Simulation summary

- CsBr4 [P2_1/c]: r2SCAN+rVV10 average electron effective mass 23.00 m_0
- Na3TlIn2Br6 [C2/m]: r2SCAN+rVV10 average electron effective mass 0.57 m_0
- half-Heusler TmPtSb: r2SCAN average electron effective mass 0.06 m_0
- C12H14Cl2N2 [Pnnm]: r2SCAN+rVV10 average electron effective mass 5.00 m_0
- C9H4Cl6O4 [P2_1]: r2SCAN+rVV10 average electron effective mass 22.00 m_0
- KLiTcCl6 [P-31c]: r2SCAN+rVV10 average electron effective mass 14.00 m_0
- PmGdV2O8 [I-4m2]: r2SCAN average electron effective mass 1.20 m_0
- C6H3ClN2O5 [P2_1]: r2SCAN+rVV10 average electron effective mass 4.50 m_0